Within r²SCAN, NASICON-type KZr2(PO4)3 is found to have a phonon free energy at 50 K of 87 meV atom⁻¹, a phonon free energy at 100 K of 85 meV atom⁻¹, a phonon free energy at 200 K of 76 meV atom⁻¹, a phonon free energy at 298 K of 60 meV atom⁻¹, a phonon free energy at 600 K of -22 meV atom⁻¹ and a phonon free energy at 1000 K of -181 meV atom⁻¹.
K3Bi3HfSe8 (space group R-3m) (at 300 K) was studied in r2SCAN+rVV10, where its 50% quantile of the κ_L-weighted phonon frequency distribution for a 100 nm grain size equals 42 1/cm and its 90% quantile of the κ_L-weighted phonon frequency distribution for a 100 nm grain size equals 121 1/cm.
YMgRh4In2 (space group No. 123) was studied in r²SCAN, where its relative change in cell parameter a (%) for a relative volume change of 1% equals 0.34 and its linear strain along c (%) per 1% increase in volume equals 0.32.
Measurements on ZnS (phase not stated) find a Debye temperature of 315 K (calorimetric, low-temperature limit). Within r²SCAN, 10H-ZnS is found to have a maximum phonon frequency of 342 1/cm, a phonon band center of 214 1/cm, a Debye temperature θ_D from the average phonon frequency of 411 K, a widest gap in the phonon density of states of 64 1/cm, a vibrational zero-point energy of 39.8 meV atom⁻¹ and a gravimetric heat capacity at constant volume (298 K) of 0.461 kJ/(kg K).
BaAsF (space group No. 63) was studied in r2SCAN+SOC (remark: The undoped crystal's own electrons and holes change the coefficient by 10 μV/K or more up to 10²⁰ per cm³ at 300 K, up to 10²¹ at 600 K and up to 10²¹ at 900 K, and the second set's often at heavier doping and lower temperature too. Those values, of which some even have their sign reversed, hang on the overlap, and on giving electrons and holes the same relaxation time. r2SCAN can close a real gap. HSE06 gives these bands no gap), where its intrinsic electron or hole concentration at 300 K equals 1.4e+21 cm⁻³, its intrinsic electron or hole concentration at 600 K equals 1.4e+21 cm⁻³ and its intrinsic electron or hole concentration at 900 K equals 1.4e+21 cm⁻³.
Within r²SCAN, ZnBeS2 (space group No. 8) is found to have an average self-force constant of Zn of 126 N/m, an average self-force constant of Be of 127 N/m and an average self-force constant of S of 176 N/m.
Within r²SCAN, Ca5Ga3 (space group No. 140) is found to have an rms vibrational amplitude of calcium in the c direction at 298 K of 0.135 angstrom, an rms displacement of Ca perpendicular to c at 298 K of 0.125 angstrom, an rms vibrational amplitude of gallium in the c direction at 298 K of 0.136 angstrom and an rms displacement of Ga perpendicular to c at 298 K of 0.115 angstrom.
ordered Sr0.75Ca0.25SnO3 (space group No. 6) was studied in r²SCAN (remark: signs depend on the cell's orientation), where its electro-optic coefficient r31 equals 0.13 pm/V, its electro-optic coefficient r53 equals 0.10 pm/V, its electro-optic coefficient r33 equals 0.08 pm/V and its electro-optic coefficient r23 equals 0.04 pm/V.